Computed values

| formula | space group | theory | result |
|---|---|---|---|
| titanium zinc gallium carbide (Ti4ZnGaC2) | P-6m2 | r2SCAN | DOS at E_F 0.45 per eV per atom |
| intermetallic Pd3Zn2 | P4/mmm | r2SCAN | ε′(633 nm) -8.0; ε_2 at 633 nm 14 |
| C20H22N8Pd | P-1 | r²SCAN + spin-orbit coupling | spin splitting of the valence band 0.00 meV; valence-band spin-splitting strength α_v 0.00 eV Å; energy separation of the spin-split conduction bands 0.00 meV; conduction-band spin-splitting coefficient α 0.00 eV Å |
| intermetallic Ca3Pd3Sn | Cmcm | r2SCAN | C44 18.9 GPa; C55 22.4 GPa; C66 26.0 GPa |
| magnesium rhodium fluoride (MgRhF5) | C2/c | r2SCAN | density ρ 4.11 g/cm³ |
| Rb2Mn3O4 | C2/c | r²SCAN+U | distance between the nearest manganese and oxygen atoms 2.03 angstrom; distance between the nearest rubidium and oxygen atoms 2.84 angstrom |
| Cu13Ge3WS16 | P-43n | r2SCAN | imaginary part of the dielectric constant due to interband transitions at 3 eV 6.0; imaginary part of the dielectric constant due to interband transitions at 5 eV 6.8 |
| YBO3 | Pnma | r2SCAN | ΔH_f -3.3 eV per atom |
| intermetallic Ba2Mg2Ga | C2/c | r2SCAN | ε′(633 nm) -3.0; ε_2 at 633 nm 17 |
| intermetallic Ba2Ni3Ga5 | Ibam | r2SCAN | ΔH_f -0.3 eV per atom |
| SmAsTe | Pnma | r²SCAN+rVV10 | principal EFG component V_zz at the As site -28.1 ×10²¹ V/m²; electric field gradient asymmetry η at the arsenic nucleus 0.37; unsigned quadrupole coupling constant (QCC) of As 212 MHz; highest pure quadrupole resonance frequency of arsenic 108 MHz; principal EFG component V_zz at the Te site 5.56 ×10²¹ V/m²; electric field gradient asymmetry η at the tellurium nucleus 0.29 |
| lanthanum rhodium indium germanide (La4RhInGe4) | C2/m | r2SCAN | K_0 70 GPa |
| actinium scandium iridium oxide (AcScIrO6) | P312 | HSE06 | calculated smallest direct band-gap energy E_g,dir 2.21 eV |
| La6TeSe3S2 | C2/m | r²SCAN+rVV10 | R(450 nm) 15 %; R(550 nm) 20 %; R(633 nm) 40 %; R(650 nm) 47 % |
| magnesium scandium sulfide (MgSc2S3) | Pnma | r2SCAN | imaginary part of the dielectric constant due to interband transitions at 3 eV 0.56; imaginary part of the dielectric constant due to interband transitions at 5 eV 6.6 |
| Ca2Zn4GeSi3 | P-4m2 | r2SCAN | imaginary part of the dielectric constant due to interband transitions at 3 eV 23; imaginary part of the dielectric constant due to interband transitions at 5 eV 6.8 |